Simulation summary

Crystal & Space group & Functional & Result \\
\hline
C7H8N2O4 & P-1, No. 2 & r²SCAN+rVV10 & elastic modulus c44 10.1 GPa; elastic modulus c55 11.0 GPa; elastic modulus c66 2.0 GPa; elastic modulus c14 -2.3 GPa; elastic modulus c15 2.3 GPa; elastic modulus c16 0.4 GPa \\
PdSe3U & Pnma, No. 62 & r²SCAN & interband imaginary permittivity ε″ at 0.5 eV 13; interband imaginary permittivity ε″ at 0.75 eV 11; interband imaginary permittivity ε″ at 1 eV 12; interband imaginary permittivity ε″ at 1.25 eV 12; interband imaginary permittivity ε″ at 1.5 eV 11; interband imaginary permittivity ε″ at 2 eV 14 \\
Co3NiPt4 & I4/mmm, No. 139 & r²SCAN & size of the spin moment per cobalt atom with spin-orbit interaction included 2.18 μB; size of the spin moment per nickel atom with spin-orbit interaction included 0.94 μB; size of the spin moment per platinum atom with spin-orbit interaction included 0.39 μB; total spin mag. moment incl. SO coupling 8.55 μB per formula unit \\
Ni7GaSb2 & I4/mmm & r²SCAN & product of resistivity and electron mean free path along the least favourable axis 14.9 ×10⁻¹⁶ Ω m² \\
Cl4CsKZn & P2_1/m, No. 11 & r²SCAN+rVV10 & valence-band separation Ev1 − Ev2 0.00 eV \\
Ag2Mg2Sn2Sr & R-3m, No. 166 & r²SCAN & product of resistivity and electron mean free path along the least favourable axis 38.0 ×10⁻¹⁶ Ω m² \\
Pd5PtY4 & C2/m, No. 12 & r²SCAN & average Bader volume per Y atom 15.2 Å3; average Bader volume per Pd atom 23.8 Å3; average Bader volume per Pt atom 23.9 Å3 \\
CoFeV6 & P4/mmm, No. 123 & r²SCAN & ε′(633 nm) -7.4; ε2 at 633 nm 41 \\